When the titanium-hydrogen pair (Ti_{Hf}–Hᵢ) in ferroelectric orthorhombic hafnia (charge -3, spin 1, about C1 symmetry, nucleus: Ti with 7 O at 2.18 to 2.41 Å, part of the defect and with the most spin) is calculated with r2SCAN on HSE06 geometries (remark: the electron may be partly the host's own), the spin density integrated over the atom's Voronoi cell is 1.609 electrons.